Within DFT-r2SCAN, Y$_{36}$W$_5$SeO$_{72}$ (P$\bar{1}$, #2) is found to have a net magnetization of 0.00 μ_B/atom.

RbFeCl4 (#62) was studied in r²SCAN+U+rVV10, where its net magnetization equals 0.00 μ_B/atom.

YThPd2 (Pmc21) was studied in DFT-r2SCAN, where its net magnetization equals 0.00 μ_B/atom.

Ca$_3$AlN$_3$ (P2$_1$/c, #14) was studied in DFT-r2SCAN, where its net magnetization equals 0.00 μ_B/atom.